{"compound": "ordered Hf0.5Zr0.5O2", "space_group": "Pc", "system": "substitutional La impurity at the Hf site neighboring a substitutional W impurity at the Hf site (LaHf–WHf), polar orthorhombic phase, Hf and Zr in alternate (001) planes, charge -1, spin 1, about C1 symmetry, nucleus: O with 1 W at 2.07 Å, 1 Hf at 2.14 Å and 1 Zr at 2.15 Å, 2.07 Å from the atom with the most spin", "method": "r2SCAN on HSE06 geometries", "remark": "in a test radical the isotropic part was over 25% off the all-electron value", "isotropic hyperfine interaction with the oxygen-17 nucleus [MHz]": -1.99, "¹⁷O anisotropic hfi parameter (A∥ − a)/2 [MHz]": 1.74}
{"compound": "α-Al2O3", "space_group": "R-3c", "system": "substitutional Hf impurity at the Al site neighboring a substitutional N impurity at the O site (HfAl–NO), charge +1, spin 1/2, about C1 symmetry, nucleus: O with 4 Al at 1.85 to 2.02 Å, 2.62 Å from the atom with the most spin", "method": "r2SCAN on HSE06 geometries", "remark": "in a test radical the isotropic part was over 25% off the all-electron value", "isotropic hyperfine interaction with the oxygen-17 nucleus [MHz]": -17.3, "¹⁷O anisotropic hfi parameter (A∥ − a)/2 [MHz]": -8.69}
{"compound": "rutile GeO2", "space_group": "P4_2/mnm", "system": "substitutional Fe impurity at the Ge site (FeGe), charge 0, spin 1, about D2h symmetry, nucleus: O with 3 Ge at 1.87 to 1.91 Å, 3.45 Å from the atom with the most spin, mean of 4 alike", "method": "r2SCAN on HSE06 geometries", "remark": "in a test radical the isotropic part was over 25% off the all-electron value", "isotropic hyperfine interaction with the oxygen-17 nucleus [MHz]": -1.15, "¹⁷O anisotropic hfi parameter (A∥ − a)/2 [MHz]": -0.40}
{"compound": "wurtzite ZnO", "space_group": "P63mc", "system": "Rh on Zn's site, charge +2, spin 1/2, about Cs symmetry, nucleus: O with 4 Zn at 1.94 to 1.98 Å, 4.95 Å from the atom with the most spin, mean of 2 alike", "method": "PBEsol on HSE06 geometries", "isotropic hyperfine interaction with the oxygen-17 nucleus [MHz]": -3.91, "¹⁷O anisotropic hfi parameter (A∥ − a)/2 [MHz]": -1.91, "¹⁷O nuclear quadrupole coupling e²Qq/h [MHz]": -0.46, "spin density integrated over the atom's Voronoi cell [electrons]": 0.011}
{"compound": "baddeleyite-type HfO2", "system": "substitutional Mg impurity at the Hf site neighboring a substitutional Sn impurity at the Hf site (MgHf–SnHf), charge -1, spin 1/2, about C1 symmetry, nucleus: O with 2 Hf at 1.97 to 2.06 Å and 1 Mg at 2.01 Å, 2.77 Å from the atom with the most spin", "method": "HSE06 hybrid DFT", "remark": "this charge is never the stable one", "isotropic hyperfine interaction with the oxygen-17 nucleus [MHz]": -4.15, "¹⁷O anisotropic hfi parameter (A∥ − a)/2 [MHz]": -3.40, "¹⁷O nuclear quadrupole coupling e²Qq/h [MHz]": 0.79, "asymmetry parameter of the electric-field-gradient (EFG) tensor": 0.53, "spin density integrated over the atom's Voronoi cell [electrons]": 0.018, "atomic s spin population ρ_s (PAW sphere) [electrons]": 0.001}
{"compound": "monoclinic ZrO2", "system": "substitutional Nb impurity at the Zr site neighboring F in an interstitial position (Nb(Zr)–F(i)), charge -2, spin 1, about C1 symmetry, nucleus: O with 3 Zr at 2.15 to 2.26 Å and 1 Nb at 2.18 Å, 2.18 Å from the atom with the most spin", "method": "r2SCAN on HSE06 geometries", "remark": "in a test radical the isotropic part was over 25% off the all-electron value", "isotropic hyperfine interaction with the oxygen-17 nucleus [MHz]": -1.91, "¹⁷O anisotropic hfi parameter (A∥ − a)/2 [MHz]": 1.90}
{"compound": "beta-Ga2O3", "space_group": "C2/m", "system": "Li on Ga's site next to a vacancy of O, charge -1, spin 1/2, on the O site with 3 Ga at a mean 1.91 Å and the Ga site with 6 O at a mean 2.00 Å, about C1 symmetry, nucleus: O with 3 Ga at 1.85 to 1.94 Å, 1.85 Å from the atom with the most spin", "method": "DD-PBE0 on HSE06 geometries", "remark": "this charge is never the stable one", "isotropic hyperfine interaction with the oxygen-17 nucleus [MHz]": -46.2, "¹⁷O anisotropic hfi parameter (A∥ − a)/2 [MHz]": -10.1, "¹⁷O nuclear quadrupole coupling e²Qq/h [MHz]": 6.80, "spin density integrated over the atom's Voronoi cell [electrons]": 0.059}
{"compound": "alpha-quartz SiO2", "space_group": "P3_221", "system": "substitutional Mg impurity at the Si site neighboring Na in an interstitial position (Mg(Si)–Na(i)), charge 0, spin 1/2, about C1 symmetry, nucleus: O with 2 Si at 1.62 Å, 2.6 Å from the atom with the most spin", "method": "r2SCAN on HSE06 geometries", "remark": "in a test radical the isotropic part was over 25% off the all-electron value", "isotropic hyperfine interaction with the oxygen-17 nucleus [MHz]": -11.2, "¹⁷O anisotropic hfi parameter (A∥ − a)/2 [MHz]": -7.56}
{"compound": "anatase TiO2", "space_group": "I41/amd", "system": "Cr on Ti's site, charge +1, spin 1/2, about Cs symmetry, nucleus: O with 1 Cr at 1.63 Å and 2 Ti at 2.24 to 2.35 Å, 1.63 Å from the atom with the most spin", "method": "HSE06 hybrid DFT", "isotropic hyperfine interaction with the oxygen-17 nucleus [MHz]": 14.8, "¹⁷O anisotropic hfi parameter (A∥ − a)/2 [MHz]": 13.6, "¹⁷O nuclear quadrupole coupling e²Qq/h [MHz]": 2.34, "asymmetry parameter of the electric-field-gradient (EFG) tensor": 0.23, "spin density integrated over the atom's Voronoi cell [electrons]": -0.185, "atomic s spin population ρ_s (PAW sphere) [electrons]": -0.003}
{"compound": "B1 MgO", "system": "substitutional N impurity at the O site neighboring a substitutional Na impurity at the Mg site (NO–NaMg), charge -1, spin 1/2, about C4v symmetry, nucleus: O with 6 Mg at 2.09 to 2.14 Å, 2.94 Å from the atom with the most spin, mean of 4 alike", "method": "DD-PBE0 on HSE06 geometries", "isotropic hyperfine interaction with the oxygen-17 nucleus [MHz]": -5.07, "¹⁷O anisotropic hfi parameter (A∥ − a)/2 [MHz]": -2.85, "¹⁷O nuclear quadrupole coupling e²Qq/h [MHz]": -0.15, "spin density integrated over the atom's Voronoi cell [electrons]": 0.014}
{"compound": "zircon-type HfSiO4", "system": "substitutional Al impurity at the Si site neighboring H in an interstitial position (Al(Si)–H(i)), charge -1, spin 1/2, about C1 symmetry, nucleus: O with 1 Al at 1.74 Å and 2 Hf at 2.04 to 2.15 Å, 2.13 Å from the atom with the most spin", "method": "PBEsol on HSE06 geometries", "remark": "this charge is never the stable one", "isotropic hyperfine interaction with the oxygen-17 nucleus [MHz]": -36.5, "¹⁷O anisotropic hfi parameter (A∥ − a)/2 [MHz]": -9.61, "¹⁷O nuclear quadrupole coupling e²Qq/h [MHz]": 1.21, "spin density integrated over the atom's Voronoi cell [electrons]": 0.058}
{"compound": "rutile SnO2", "system": "substitutional Co impurity at the Sn site (CoSn), charge -1, spin 2, about D2h symmetry, nucleus: O with 3 Sn at 2.06 to 2.07 Å, 4.65 Å from the atom with the most spin, mean of 2 alike", "method": "r2SCAN on HSE06 geometries", "remark": "in a test radical the isotropic part was over 25% off the all-electron value", "isotropic hyperfine interaction with the oxygen-17 nucleus [MHz]": -2.15, "¹⁷O anisotropic hfi parameter (A∥ − a)/2 [MHz]": -0.45}